First-principles data

DyZnSi (#187) | SCAN+rVV10 | average DOS within approximately ±0.2 eV of the Fermi level 1.494 states/eV per atom | Fermi-surface average of v_F 1.622 10⁵ m/s | spin polarization near the Fermi level -76.30 % | maximum site-projected spin moment 4.892 μB
TiPdNi4 (#216), uniaxially strained by -1.2% along [001] | r²SCAN | mean atomic volume 12 Å³ per atom